| compound | space group | method | result |
|---|---|---|---|
| Sr<sub>3</sub>VBr<sub>8</sub> | C222 | r2SCAN+U+rVV10 | nearest neighbours (V–Br) 2.66 Å; nearest neighbours (Sr–Br) 2.98 Å |
| Fe<sub>2</sub>Mo<sub>2</sub>O<sub>7</sub>(SeO<sub>3</sub>)<sub>2</sub>·H<sub>2</sub>O | C2/c | r2SCAN+U shifted to the HSE06 gap | onset of direct absorption at 1 per μm 3.57 eV; calculated onset above band gap 0.03 eV; onset of direct absorption at 10 per μm 3.80 eV; direct absorption at 589 nm 0.00 per μm; efficiency of an ideal solar cell 0.5 μm thick by direct absorption 1.0 % |
| Mg<sub>4</sub>InSn<sub>5</sub> | P4/mmm | DFT (r2SCAN) | states at Fermi level with spin-orbit coupling 0.45 per eV per atom |
| K3ReTeO8 | R3m | DFT (r2SCAN) | energy above hull 21 meV/atom; cohesive energy 4.47 eV/atom; density 4.09 g/cm³; formation energy with spin-orbit coupling -1.757 eV/atom |
| YMg<sub>14</sub>Bi | Amm2 | DFT (r2SCAN) | states at the Fermi level 0.39 per eV per atom |
| Tl<sub>2</sub>PbBeCl<sub>6</sub> | R3 | r2SCAN+rVV10 | mean electron effective mass 1.90 m_e |
| rubidium aluminum tungstate (RbAlW<sub>2</sub>O<sub>8</sub>) | P-3m1 | DFT (r2SCAN) | formation energy -2.56 eV/atom |
| Sr<sub>2</sub>InRh<sub>3</sub>O<sub>8</sub> | R3m | DFT (r2SCAN) | hole mass (in the ab plane) 2.7 m_e; hole mass (along c) 36 m_e |
| Nd<sub>2</sub>AlVO<sub>6</sub> | P2<sub>1</sub>/c | r2SCAN+U | volume 11.3 Å³/atom |
| SrRhSn<sub>3</sub> | I4mm | DFT (r2SCAN) | calculated band gap 0.00 eV |
| BaMg<sub>2</sub>ZnGe | I4mm | DFT (r2SCAN) | permittivity at 633 nm (ε1) -3.9; permittivity at 633 nm (ε2) 24 |
| Hf<sub>3</sub>GeN | Cmcm | DFT (r2SCAN) | states at the Fermi level 0.40 per eV per atom |
| KHgScF<sub>6</sub> | P-31c | DFT (r2SCAN) | energy above hull 54 meV/atom; cohesive energy 4.26 eV/atom; density 4.18 g/cm³; formation energy with spin-orbit coupling -3.078 eV/atom |
| NaLiCa<sub>2</sub>F<sub>6</sub> | R3 | r2SCAN+SOC | valence spin splitting 0.00 meV; conduction spin splitting 0.00 meV |
| Ti<sub>6</sub>AuBi | Pm-3 | DFT (r2SCAN) | states at the Fermi level per eV per atom of its element (Ti 3d) 0.82; states at the Fermi level per eV per atom of its element (Au 5d) 0.068; states at the Fermi level per eV per atom of its element (Bi 6s) 0.015; states at the Fermi level per eV per atom of its element (Bi 6p) 0.11 |
| RuBiAsO | P4/nmm | DFT (r2SCAN) | states at Fermi level with spin-orbit coupling 0.31 per eV per atom |